DFT results

1. MgTiZn$_{4}$ (Pmmm, #47): r2SCAN meta-GGA elastic stiffness C11 145 GPa, elastic stiffness C12 32.9 GPa, elastic stiffness C13 52.0 GPa, elastic stiffness C22 202 GPa, elastic stiffness C23 52.4 GPa, elastic stiffness C33 181 GPa
2. TaV5 (P63/mmc): r2SCAN meta-GGA volume 14.3 Å^3/atom
3. Hf3V8Sn (P3m1): r2SCAN meta-GGA 5p-projected electron count per Sn site in the occupied bands 3.2, occupied Sn 5p band centre relative to E$_{F}$ -3.53 eV
4. Rb$_{3}$ScCr$_{2}$S$_{6}$ (C2/m, #12): r2SCAN meta-GGA magnitude of C$_{Q}$(Cr) 0.767 MHz, highest pure quadrupole resonance frequency of chromium 0.389 MHz
5. RbBa(CO$_{3}$)F (P-6m2, #187): r2SCAN shifted to the HSE06 gap direct absorption edge (α = 1 μm⁻¹) 6.86 eV, calculated energy difference ΔE (absorption onset minus band gap) 1.15 eV, direct absorption edge (α = 10 μm⁻¹) 8.38 eV, α$_{dir}$(589 nm) 0.00 per μm, theoretical maximum power conversion efficiency of a 0.5 μm thick solar cell from direct absorption 0.0 %
6. BaAs$_{2}$S$_{4}$ (P1, #1): r2SCAN+rVV10 conduction-band effective mass 1.10 mₑ
7. Ba$_{2}$Cu$_{3}$AuSb$_{4}$ (P-4m2, #115): r2SCAN meta-GGA first-neighbor distance r(Cu–Sb) 2.64 Å, first-neighbor distance r(Au–Sb) 2.78 Å, first-neighbor distance r(Ba–Cu) 3.54 Å
8. Li$_{2}$MnZr$_{6}$Cl$_{15}$ (I4/mmm, #139): r2SCAN meta-GGA E$_{hull}$ 0.0 meV per atom, E$_{coh}$ 4.43 eV per atom, volumetric mass density 3.40 g/cm³
9. WCoPt (Imm2): r2SCAN meta-GGA volume 13.8 Å^3/atom
10. Cu$_{2}$OI (I-42d, #122): HSE06 hybrid DFT calculated energy gap for one spin direction 2.84 eV
11. euclase (BeAlSiO$_{4}$(OH)): r2SCAN shifted to the HSE06 gap direct absorption edge (α = 1 μm⁻¹) 8.07 eV, calculated energy difference ΔE (absorption onset minus band gap) 0.54 eV, direct absorption edge (α = 10 μm⁻¹) 8.83 eV, α$_{dir}$(589 nm) 0.00 per μm, theoretical maximum power conversion efficiency of a 0.5 μm thick solar cell from direct absorption 0.0 %
12. BaRu$_{2}$C$_{2}$ (Fddd, #70): r2SCAN meta-GGA L* 75, CIELAB red-green coordinate a* -2, colour coordinate b* -2, C* (CIELAB color) 2
13. Ba$_{2}$ScAlTe$_{5}$ (Cmc2$_{1}$, #36): r2SCAN+rVV10 bulk modulus divided by modulus of rigidity 1.92, v$_{l}$ 3.27 km/s, speed of sound (transverse waves) 1.82 km/s, Debye velocity 2.02 km/s, θ$_{Debye}$ 185 K, glass limit of κ$_{lat}$ 0.36 W/(m·K)
14. ZrCo$_{2}$RuB (P4/mmm, #123): r2SCAN meta-GGA mean Bader basin volume V$_{Bader}$ of Zr 12.7 Å3, mean Bader basin volume V$_{Bader}$ of Co 12.6 Å3, mean Bader basin volume V$_{Bader}$ of Ru 16.9 Å3, mean Bader basin volume V$_{Bader}$ of B 7.2 Å3
15. FrCuUTe$_{3}$ (Cmcm, #63): r2SCAN+rVV10 ΔE to next VB (same spin) 0.00 eV
16. EuAgBi (P6$_{3}$/mmc, #194): r2SCAN+rVV10 V$_{zz}$ at the Eu nucleus 1.10 ×10²¹ V/m², EFG asymmetry (Eu) 0.00, magnitude of C$_{Q}$(Eu) 24.1 MHz, highest pure quadrupole resonance frequency of europium 7.23 MHz, V$_{zz}$ at the Ag nucleus 11.3 ×10²¹ V/m², EFG asymmetry (Ag) 0.00
17. Zr$_{3}$Al (Pmmn, #59): r2SCAN meta-GGA L* 80, CIELAB red-green coordinate a* 1, colour coordinate b* 1, C* (CIELAB color) 1
18. Y$_{2}$MgSnC (P4/mmm, #123): r2SCAN meta-GGA 4d-projected electron count per Y site in the occupied bands 2.0, 5s-projected electron count per Sn site in the occupied bands 1.4, occupied Sn 5s band centre relative to E$_{F}$ -7.47 eV, 5p-projected electron count per Sn site in the occupied bands 3.4, occupied Sn 5p band centre relative to E$_{F}$ -2.03 eV, 2p-projected electron count per C site in the occupied bands 3.7
19. K$_{3}$IO$_{5}$ (P4/nmm, #129): r2SCAN shifted to the HSE06 gap direct absorption edge (α = 1 μm⁻¹) 4.40 eV, calculated energy difference ΔE (absorption onset minus band gap) 1.14 eV, direct absorption edge (α = 10 μm⁻¹) 4.96 eV, α$_{dir}$(589 nm) 0.00 per μm, theoretical maximum power conversion efficiency of a 0.5 μm thick solar cell from direct absorption 0.0 %
20. Sc$_{3}$ZrC$_{2}$Sb$_{2}$ (P3m1, #156): r2SCAN meta-GGA mean Bader basin volume V$_{Bader}$ of Sc 10.7 Å3, mean Bader basin volume V$_{Bader}$ of Zr 13.7 Å3, mean Bader basin volume V$_{Bader}$ of C 17.8 Å3, mean Bader basin volume V$_{Bader}$ of Sb 31.2 Å3
21. CaNiZnSi$_{2}$ (I-4m2, #119): r2SCAN meta-GGA mean Bader basin volume V$_{Bader}$ of Ca 12.8 Å3, mean Bader basin volume V$_{Bader}$ of Ni 15.3 Å3, mean Bader basin volume V$_{Bader}$ of Zn 14.3 Å3, mean Bader basin volume V$_{Bader}$ of Si 19.1 Å3
22. La$_{5}$Pd$_{2}$Ga (I4/mcm, #140): r2SCAN meta-GGA ε$_{2}$ at 0.5 eV excluding the intraband (Drude) term 110, ε$_{2}$ at 0.75 eV excluding the intraband (Drude) term 78, ε$_{2}$ at 1 eV excluding the intraband (Drude) term 47, ε$_{2}$ at 1.25 eV excluding the intraband (Drude) term 36, ε$_{2}$ at 1.5 eV excluding the intraband (Drude) term 28, ε$_{2}$ at 2 eV excluding the intraband (Drude) term 18
23. ScTc$_{2}$O$_{8}$Cl (P-3m1, #164): r2SCAN meta-GGA 3d-projected electron count per Sc site in the occupied bands 1.1, band center ε_3d − E$_{VBM}$ of occupied Sc states -3.53 eV, 4d-projected electron count per Tc site in the occupied bands 4.2, band center ε_4d − E$_{VBM}$ of occupied Tc states -5.31 eV, 2p-projected electron count per O site in the occupied bands 4.6, band center ε_2p − E$_{VBM}$ of occupied O states -3.01 eV
24. EuGa4 (I4/mmm): r2SCAN meta-GGA reflectance at a wavelength of 450 nm 61 %, reflectance at a wavelength of 550 nm 58 %, reflectance at a wavelength of 633 nm 57 %, reflectance at a wavelength of 650 nm 57 %
25. Sr$_{2}$Zn$_{4}$AlGe$_{3}$ (P-4m2, #115): r2SCAN meta-GGA reflectance at a wavelength of 450 nm 56 %, reflectance at a wavelength of 550 nm 48 %, reflectance at a wavelength of 633 nm 48 %, reflectance at a wavelength of 650 nm 48 %
26. MgAgAu$_{6}$ (P-6m2, #187): r2SCAN meta-GGA shortest Au–Au distance 2.86 Å, first-neighbor distance r(Ag–Au) 2.89 Å, first-neighbor distance r(Mg–Au) 2.89 Å
27. Pd$_{7}$AgGe$_{2}$ (I4/mmm, #139): r2SCAN meta-GGA L* 79, CIELAB red-green coordinate a* 2, colour coordinate b* 5, C* (CIELAB color) 5
28. Ce$_{3}$Y$_{2}$ThN$_{6}$ (C2/m, #12): r2SCAN meta-GGA volume 16.1 Å^3/atom
29. CsBe$_{2}$NpCl$_{8}$ (R-3, #148): r2SCAN+rVV10 first-neighbor distance r(Be–Cl) 1.93 Å, first-neighbor distance r(Np–Cl) 2.76 Å, first-neighbor distance r(Cs–Cl) 3.60 Å
30. SrYIr$_{4}$ (F-43m, #216): r2SCAN meta-GGA ε$_{2}$ at 0.5 eV excluding the intraband (Drude) term 51, ε$_{2}$ at 0.75 eV excluding the intraband (Drude) term 61, ε$_{2}$ at 1 eV excluding the intraband (Drude) term 49, ε$_{2}$ at 1.25 eV excluding the intraband (Drude) term 55, ε$_{2}$ at 1.5 eV excluding the intraband (Drude) term 68, ε$_{2}$ at 2 eV excluding the intraband (Drude) term 35
31. B$_{4}$CO$_{4}$ (I-4, #82): r2SCAN meta-GGA first-neighbor distance r(B–O) 1.49 Å, first-neighbor distance r(B–C) 1.56 Å
32. BaZnGa (C2/m, #12): r2SCAN meta-GGA 4p-projected electron count per Ga site in the occupied bands 3.2, occupied Ga 4p band centre relative to E$_{F}$ -1.97 eV